First-principles data

Fe in Im3̄m, No. 229, cleavage along a (100) plane doped with As at Fe sites, 3.22 As atoms/nm² (1 per 4 primitive surface cells), charge-neutral supercell, cleaved between atomic layers 1.39 Å apart by r2SCAN+rVV10 on rescaled PBEsol geometries (remark: not checked against measurements) → peak tensile stress in unrelaxed cleavage, approximated by the stress at PBEsol's peak-stress opening 29.7 GPa